Calculated properties

Pd₅Sn₃ (space group No. 55)
functional: PBE
cell volume per atom: 17.7 Å3/atom

CrNbI6 (space group P-31m)
functional: r²SCAN+rVV10
heat of formation: -0.57 eV atom⁻¹